DFT results

Q: What does r2SCAN-D4/SMD//B3LYP-D4 give for the reaction of the F⁻ anion with GeF3–SnH3 (model compound for GeSn) that cleaves the Ge–Sn linkage in water (3 additional explicit H₂O, etchant at 1 mol L⁻¹, associative reaction path) (remark: this method missed its lab check)?
A: The activation free energy at 25 °C (largest rise from the reactants or any earlier minimum) is 100.4 kJ mol⁻¹ and the log10(k_Eyring/s⁻¹) per bond at 25 °C with 1 mol/L etchant is -4.8.

Task: estimate the LC-ωPBE-D3(BJ)/SMD//B3LYP-D4 result for the aqueous cleavage of the Si-Si bond of Si(SiH3)2(OH)-SiH3 (a cluster model of silicon) by HF with H3O⁺ (3 further explicit waters, etchant at 1 mol/L, its parts already together, associative path) (remark: this method missed its lab check).
Answer: activation free energy at 25 °C (largest rise from the reactants or any earlier minimum) 141.4 kJ mol⁻¹ and log10(k_Eyring/s⁻¹) per bond at 25 °C with 1 mol/L pre-associated etchant -12.0

Q: What does ωB97M-V/SMD//B3LYP-D4 give for the reaction GeF3-GeH3 + HF2⁻ (Ge-Ge cleavage, aqueous, Ge cluster model) (3 additional explicit H₂O, etchant at 1 mol L⁻¹, associative reaction path) (remark: this method missed its lab check; B3LYP-D4 and ωB97M-V disagree, so the saddle may be misplaced; ωB97M-V's barriers for Ge and SiGe are far above those from measured etch rates)?
A: The activation free energy at 25 °C (largest rise from the reactants or any earlier minimum) is 130.5 kJ mol⁻¹, the log10(k_Eyring/s⁻¹) per bond at 25 °C with 1 mol/L etchant is -10.1 and the per-bond log_10(k_TST/L mol⁻¹ s⁻¹) at 25 °C in the dilute limit is -9.8.

Q: What does PBE0-D3(BJ)/SMD//B3LYP-D4 give for H2SO4-promoted Si–O hydrolysis in water of Si(CH3)3-OSiH3 (a cluster model of low-k organosilicate glass) (associative reaction path, 1 M etchant as a preformed complex, 3 added explicit waters) (remark: this method missed its lab check)?
A: The activation free energy at 25 °C (largest rise from the reactants or any earlier minimum) is 95.3 kJ mol⁻¹ and the log10(k_Eyring/s⁻¹) per bond at 25 °C with 1 mol/L pre-associated etchant is -3.9.

Task: estimate the ωB97M-V/SMD//B3LYP-D4 result for the aqueous cleavage of the Ga-O bond of [Ga(OH)3-OSi(OH)3]⁻ (a cluster model of a silicate of Ga) by F⁻ (3 further explicit waters, etchant at 1 mol/L, a path on which the metal first binds the new group) (remark: this method missed its lab check; continuum solvation is poor at so high a charge; the metal has fewer neighbors than in many solids, so may react far more easily than its film; the metal may hold too few waters; ωB97M-V's barriers on metals are below measured ones; forms with a further bridge, which can be much lower, were left out).
Answer: activation free energy at 25 °C (largest rise from the reactants or any earlier minimum) 59.3 kJ mol⁻¹ and log10(k_Eyring/s⁻¹) per bond at 25 °C with 1 mol/L etchant 2.4

Q: What does ωB97M-V/SMD//B3LYP-D4 give for the aqueous cleavage of the Sn-O bond of Sn(OH)3-OZn(OH)(H2O)2 (a cluster model of an oxide of In, Ga, Zn or Sn, such as IGZO or ITO) by F⁻ (3 additional explicit water molecules, 1 M etchant, pathway in which the metal first binds the incoming group) (remark: this method missed its lab check; the metal has fewer neighbors than in many solids, so may react far more easily than its film; the metal may hold too few waters; ωB97M-V's barriers on metals are below measured ones; forms with a further bridge, which can be much lower, were left out)?
A: The activation free energy at 25 °C (largest rise from the reactants or any earlier minimum) is 56.6 kJ mol⁻¹ and the log10(k_Eyring/s⁻¹) per bond at 25 °C with 1 mol/L etchant is 2.9.

Task: estimate the LC-ωPBE-D3(BJ)/SMD//B3LYP-D4 result for OH⁻-mediated Si–N bond breaking in the Si(NHSiH3)(NH2)2-NHSiH3 cluster model of silicon nitride in water (3 additional explicit H₂O, etchant at 1 mol L⁻¹, associative reaction path) (remark: this method missed its lab check; ωB97M-V's Si-N barriers are far below those from measured etch rates).
Answer: activation free energy at 25 °C (largest rise from the reactants or any earlier minimum) 62.9 kJ mol⁻¹ and log10(k_Eyring/s⁻¹) per bond at 25 °C with 1 mol/L etchant 1.8

Q: What does PBE0-D3(BJ)/SMD//B3LYP-D4 give for the wet chemical oxidation of the Si-Si bond in silicon (cluster model Si(SiH3)2(OH)-SiH3) by aqueous ClO⁻ (3 additional explicit water molecules, 1 M etchant, stepwise oxidation) (remark: this method missed its lab check)?
A: The activation free energy at 25 °C (largest rise from the reactants or any earlier minimum) is 40.5 kJ mol⁻¹ and the log10(k_Eyring/s⁻¹) per bond at 25 °C with 1 mol/L etchant is 5.7.

Task: estimate the r2SCAN-D4/SMD//B3LYP-D4 result for In–As bond cleavage in InCl2(H2O)-AsH2 (a cluster model of InAs) by HCl in aqueous solution (reactants plus 3 explicit H2O, preformed etchant complex conc. 1 M, incoming group attaches to the metal first) (remark: this method missed its lab check; the metal has fewer neighbors than in many solids, so may react far more easily than its film; the metal may hold too few waters; ωB97M-V's barriers on metals are below measured ones).
Answer: activation free energy at 25 °C (largest rise from the reactants or any earlier minimum) 45.9 kJ mol⁻¹ and log10(k_Eyring/s⁻¹) per bond at 25 °C with 1 mol/L pre-associated etchant 4.8

Q: What does r2SCAN-D4/SMD//B3LYP-D4 give for HF2⁻-mediated Si–N bond breaking in the Si(NH2)2F-NHSiH3 cluster model of silicon nitride in water (4 additional explicit H₂O, etchant at 1 mol L⁻¹, associative reaction path) (remark: this method missed its lab check; probably overstates the barrier, as another protonated group would leave first; another path, with a much lower barrier, may be taken instead; ωB97M-V's Si-N barriers are far below those from measured etch rates)?
A: The activation free energy at 25 °C (largest rise from the reactants or any earlier minimum) is 49.4 kJ mol⁻¹ and the log10(k_Eyring/s⁻¹) per bond at 25 °C with 1 mol/L etchant is 4.1.

Task: estimate the PBE0-D3(BJ)/SMD//B3LYP-D4 result for the aqueous cleavage of the Si-N bond of SiF3-N(SiH3)2 (a cluster model of silicon nitride) by HF with H3PO4 (3 further explicit waters, etchant at 1 mol/L, its parts already together, an alternative to the lowest path found, associative path) (remark: this method missed its lab check; ωB97M-V's Si-N barriers are far below those from measured etch rates).
Answer: activation free energy at 25 °C (largest rise from the reactants or any earlier minimum) 50.1 kJ mol⁻¹

Task: estimate the PBE0-D3(BJ)/SMD//B3LYP-D4 result for wet-chemical scission of the organosilicate low-k model compound Si(OSiH3)2(CH3)–OSiH3 at its Si–O bond by F⁻ plus NH4⁺ in aqueous medium (associative reaction path, 1 M etchant as a preformed complex, 3 added explicit waters) (remark: this method missed its lab check).
Answer: activation free energy at 25 °C (largest rise from the reactants or any earlier minimum) 79.9 kJ mol⁻¹ and log10(k_Eyring/s⁻¹) per bond at 25 °C with 1 mol/L pre-associated etchant -1.2

Q: What does r2SCAN-D4/SMD//B3LYP-D4 give for the aqueous cleavage of the B-O bond of B(OH)2-OPO(OH)2 (a cluster model of borophosphosilicate glass) by HF2⁻ (3 additional explicit H₂O, etchant at 1 mol L⁻¹, associative reaction path) (remark: this method missed its lab check)?
A: The activation free energy at 25 °C (largest rise from the reactants or any earlier minimum) is 31.8 kJ mol⁻¹ and the log10(k_Eyring/s⁻¹) per bond at 25 °C with 1 mol/L etchant is 7.2.

Q: What does r2SCAN-D4/SMD//B3LYP-D4 give for the Si(OH)3-NHSiF3 + H3PO4 reaction in water (Si–N bond breaking, silicon nitride cluster model) (3 additional explicit H₂O, etchant at 1 mol L⁻¹, associative reaction path) (remark: this method missed its lab check; ωB97M-V's Si-N barriers are far below those from measured etch rates)?
A: The activation free energy at 25 °C (largest rise from the reactants or any earlier minimum) is 55.3 kJ mol⁻¹ and the log10(k_Eyring/s⁻¹) per bond at 25 °C with 1 mol/L etchant is 3.1.

Q: What does r2SCAN-D4/SMD//B3LYP-D4 give for the wet-etch step in which aqueous HF2⁻ and NH4⁺ together break the Si-O bond of the SiO2 model Si(OH)F2-OSiH3 (3 more waters included explicitly, 1 mol dm⁻³ etchant with its components already associated, proceeds associatively, not by the lowest path found) (remark: this method missed its lab check)?
A: The activation free energy at 25 °C (largest rise from the reactants or any earlier minimum) is 37.4 kJ mol⁻¹.

Q: What does LC-ωPBE-D3(BJ)/SMD//B3LYP-D4 give for Sn–O bond cleavage in Sn(OH)3-OSn(OH)3 (a cluster model of SnO2) by HBr in aqueous solution (reactants plus 3 explicit H2O, preformed etchant complex conc. 1 M, incoming group attaches to the metal first) (remark: this method missed its lab check; the metal has fewer neighbors than in many solids, so may react far more easily than its film; the metal may hold too few waters; ωB97M-V's barriers on metals are below measured ones; forms with a further bridge, which can be much lower, were left out)?
A: The activation free energy at 25 °C (largest rise from the reactants or any earlier minimum) is 50.2 kJ mol⁻¹ and the log10(k_Eyring/s⁻¹) per bond at 25 °C with 1 mol/L pre-associated etchant is 4.0.

Q: What does r2SCAN-D4/SMD//B3LYP-D4 give for Zr(OH)2F–OZr(OH)3 + H3O⁺(aq) (Zr–O acid hydrolysis, ZrO2 cluster model) (hydrolysis in 1 M etchant with 3 extra explicit solvent waters) (remark: this method missed its lab check; the metal has fewer neighbors than in many solids, so may react far more easily than its film; the metal may hold too few waters; ωB97M-V's barriers on metals are below measured ones; forms with a further bridge, which can be much lower, were left out)?
A: The activation free energy at 25 °C (largest rise from the reactants or any earlier minimum) is 54.1 kJ mol⁻¹ and the log10(k_Eyring/s⁻¹) per bond at 25 °C with 1 mol/L etchant is 3.3.

Q: What does r2SCAN-D4/SMD//B3LYP-D4 give for Si–Si bond scission by OH⁻ in water for the silicon model cluster Si(SiH3)(OH)2–SiH3 (3 additional explicit H₂O, etchant at 1 mol L⁻¹, associative reaction path) (remark: this method missed its lab check)?
A: The activation free energy at 25 °C (largest rise from the reactants or any earlier minimum) is 50.4 kJ mol⁻¹ and the log10(k_Eyring/s⁻¹) per bond at 25 °C with 1 mol/L etchant is 4.0.

Task: estimate the ωB97M-V/C-PCM//B3LYP-D4 result for the aqueous cleavage of the Ti-O bond of Ti(OH)3-OSi(OH)3 (a cluster model of a silicate of Ti) by water (hydrolysis in pure water, 3 additional explicit water molecules) (remark: this method missed its lab check; the metal has fewer neighbors than in many solids, so may react far more easily than its film; the metal may hold too few waters; ωB97M-V's barriers on metals are below measured ones; forms with a further bridge, which can be much lower, were left out).
Answer: activation free energy at 25 °C (largest rise from the reactants or any earlier minimum) 33.7 kJ mol⁻¹ and log10 of the Eyring rate constant per bond (s⁻¹) in pure water at 25 °C 6.9

Q: What does ωB97M-V/C-PCM//B3LYP-D4 give for acid hydrolysis of the Si–N bond in the silicon nitride cluster model Si(NH2)2(OH)-NH2 by H3O⁺ in aqueous solution (3 additional explicit H₂O, etchant at 1 mol L⁻¹, associative reaction path) (remark: this method missed its lab check; ωB97M-V's Si-N barriers are far below those from measured etch rates)?
A: The activation free energy at 25 °C (largest rise from the reactants or any earlier minimum) is 28.8 kJ mol⁻¹ and the log10(k_Eyring/s⁻¹) per bond at 25 °C with 1 mol/L etchant is 7.8.

Q: What does DLPNO-CCSD(T)/CBS//B3LYP-D4 plus ωB97M-V/SMD solvation give for the aqueous cleavage of the Si-N bond of Si(OH)3-NHBH2 (a cluster model of SiBN) by water (3 further explicit waters, in pure water, an alternative to the lowest path found, direct path with no adduct) (remark: this method missed its lab check; ωB97M-V's Si-N barriers are far below those from measured etch rates)?
A: The activation free energy at 25 °C (largest rise from the reactants or any earlier minimum) is 122.8 kJ mol⁻¹.

Q: What does ωB97M-V/SMD//B3LYP-D4 give for Si–O bond cleavage in SiF3-OSi(OH)2F (a cluster model of SiO2) by H3PO4 in aqueous solution (3 additional explicit H₂O, etchant at 1 mol L⁻¹, associative reaction path) (remark: this method missed its lab check)?
A: The activation free energy at 25 °C (largest rise from the reactants or any earlier minimum) is 37.9 kJ mol⁻¹, the log10(k_Eyring/s⁻¹) per bond at 25 °C with 1 mol/L etchant is 6.2 and the per-bond log_10(k_TST/L mol⁻¹ s⁻¹) at 25 °C in the dilute limit is 6.4.

Task: estimate the r2SCAN-D4/SMD//B3LYP-D4 result for In–O bond cleavage in In(OH)2(H2O)-OIn(OH)2(H2O) (In2O3 cluster model) by two HF molecules in aqueous solution (reactants plus 3 explicit H2O, preformed etchant complex conc. 1 M, incoming group attaches to the metal first) (remark: this method missed its lab check; the metal has fewer neighbors than in many solids, so may react far more easily than its film; the metal may hold too few waters; ωB97M-V's barriers on metals are below measured ones; forms with a further bridge, which can be much lower, were left out).
Answer: activation free energy at 25 °C (largest rise from the reactants or any earlier minimum) 37.5 kJ mol⁻¹ and log10(k_Eyring/s⁻¹) per bond at 25 °C with 1 mol/L pre-associated etchant 6.2

Task: estimate the r2SCAN-D4/SMD//B3LYP-D4 result for the aqueous cleavage of the Si-N bond of SiH(OH)2-NHSiH3 (a cluster model of silicon nitride) by acid hydrolysis with H3O⁺ (3 further explicit waters, etchant at 1 mol/L, associative path) (remark: this method missed its lab check; the vibrations don't confirm a saddle; ωB97M-V's Si-N barriers are far below those from measured etch rates).
Answer: activation free energy at 25 °C (largest rise from the reactants or any earlier minimum) 39.4 kJ mol⁻¹ and log10(k_Eyring/s⁻¹) per bond at 25 °C with 1 mol/L etchant 5.9